PBEsol ΔSCF on r2SCAN+rVV10 geometries predicts that an O atom (bonded to Mo, and to Ga of the surface) of intact adsorbed MoO2Cl2 on bare amorphous InGaZnO4 substrate (coverage 0.86 × 10¹⁴ cm⁻²) (remark: not checked against measurements; one small patch, and a learned potential made the glass; partly dissociated, with a bond stretched by over 18%; at best metastable, as a reacted form is lower; less sure, as electrons probably drifted into a level that the hole pulls down) has an O 1s BE shift (reference: O attached to Mo in MoO2Cl2 vapor) of -1.30 eV.